Simulation summary

r2SCAN+rVV10 gives RuO4 adsorption on fluorinated bixbyite In2O3(111), bridging F coverage 3.4 nm⁻² (adsorbed without dissociation, 0.56/nm²) a shortest bond from adsorbate Ru to surface O of 2.40 Å, a shortest bond from adsorbate O to surface In of 2.32 Å and a largest change in Ru-O bond length on adsorption of 0.046 Å.